DFT results

HSE06 on r2SCAN+rVV10 geometries predicts that h-BN-like ZnO with 33.3% Sr substitution on the cation sublattice, layers constrained to be planar (zero stress, one Zn₃₂Sr₁₆O₄₈ special quasirandom structure (SQS)) (remark: not checked against measurements) has a valence-band-edge shift from the wurtzite phase, referenced to the anions of 0.11 eV and a conduction band minimum relative to that of the wurtzite phase, anion-aligned of 0.01 eV.